We ran r²SCAN+rVV10 on Li substituting for Zr in 1T-ZrTe2 in P-3m1 (1 in 9) and found that its DOS within ~0.4 eV of EF is 0.317 states/eV per atom. When Ta3Ag2 in Fmmm is calculated with r2SCAN, the cell volume per atom is 17.5 A^3/atom. When silver on the titanium site (site 2 of 4) in C3 Nb1 Ti5 in C2/m, No. 12 (1 in 20) is calculated with r2SCAN, the unit-cell parameter a is 9.551 Å, the b lattice parameter is 7.102 Å, the cell length c is 7.850 Å, the average distance from the dopant site to its 3 nearest neighbors is 2.252 Å and the relative change in volume per atom is 0.357 %. We ran r2SCAN on a neutral cobalt-on-silicon antisite defect in Al3 Co1 Si2 Y3 in P31m, No. 157 (27-atom cell) and found that its DOS within ~0.4 eV of EF is 0.392 states/eV per atom. We ran PBEsol on germanium on the silicon site in Hf1 Ru2 Si2 in I4/mmm, No. 139 (1 in 10) and found that its ΔE_sub is 0.87 eV. We ran r2SCAN on the neutral indium vacancy (site 3 of 4) in As2 In3 Sb1 in Pmm2, No. 25 (24-atom cell) and found that its avg. 1NN radial relaxation around the defect (+ outward, − inward) is -0.649 Å and its largest displacement of a host atom is 2.366 Å. We ran optB88-vdW on Ag4 Pd1 Sn1 in C2/m, No. 12 and found that its DOS within ~0.2 eV of EF is 0.309 states/eV per atom. We ran rMGGAC on the (010) Ag1 La2 Mg4 Pt1 surface in Amm2, No. 38 (8.8 Å film) and found that its WF is 3.13 eV.